According to r2SCAN meta-GGA, the recoil ejection of AlF from the surface of a-Al₂O₃ with OH (reconstructed), OH → F at 5.4 nm⁻² (outward-normal kick to the whole AlF group, 2 Al-O and 2 Al-F bonds to the surface, Al 1.39 Å below the highest atom, 1.11 nm² cell, 0 K) (remark: a learned potential made the glass) has a mean Bader charge ⟨q_O⟩ of its bonding partners before the recoil of -1.65 e.